Fe2Pd(103) slab [I4/mmm] / r²SCAN / work function Φ 4.6 eV
fluorite-type CoSi2(111) slab, spin-unpolarized / r²SCAN / work function Φ 5.2 eV [measured: CoSi2 (Fm-3m): work function = 4.4 eV]
PtHg [P4/mmm], (101) surface / GGA-PBEsol / work function Φ 5.0 eV
ScGeO(001) slab [P4/nmm] / GGA-PBEsol / work function Φ 4.8 eV
Lu2BC2 [I4/mmm], (211) surface / GGA-PBEsol / work function Φ 2.8 eV
LiPd2Sn(331) slab [Fm-3m] / r²SCAN / work function Φ 4.0 eV
TiW7(111) slab [P4/mmm] / r²SCAN / work function Φ 4.2 eV
Cu2In5O4Cl4(001) slab [Pmmn] / r²SCAN / work function Φ 4.8 eV
LiMnCuAl(210) slab [F-43m] / r²SCAN / work function Φ 3.8 eV
Ti4SiN3(10-10) slab [P6_3/mmc] / r²SCAN / work function Φ 3.2 eV
Zr2CN [P63/mmc], (10-12) surface / r²SCAN / work function Φ 3.3 eV
SrCu2Ge2(102) slab [I4/mmm] / r²SCAN+rVV10 / work function Φ 3.3 eV
Os2TiAl(212) slab [P4/mmm] / r²SCAN / work function Φ 4.5 eV
Ta6InSb [Pm-3], (211) surface / GGA-PBEsol / work function Φ 4.1 eV
Zr5Te4(210) slab [I4/m] / r²SCAN / work function Φ 3.5 eV
Nb6Si5(121) slab [Ibam] / r²SCAN / work function Φ 4.0 eV
Ag5In12Sn(116) slab [I422] / r²SCAN / work function Φ 4.0 eV
Co2AlSi2(0001) slab [P-3m1], spin-unpolarized / r²SCAN / work function Φ 5.1 eV
YNiAlSi(131) slab [Cmcm], spin-unpolarized / r²SCAN / work function Φ 4.0 eV
TiNiPt2(221) slab [P4/mmm], spin-unpolarized / r²SCAN / work function Φ 4.6 eV
Y2Sc4SiS5(131) slab [C2/m] / r²SCAN / work function Φ 2.8 eV
BaCu2Ga2 [I4/mmm], (112) surface / r²SCAN / work function Φ 3.0 eV
CrB-type MnB(130) slab / r²SCAN / work function Φ 4.4 eV
LiMgGa(100) slab [Pnma] / r²SCAN / work function Φ 3.2 eV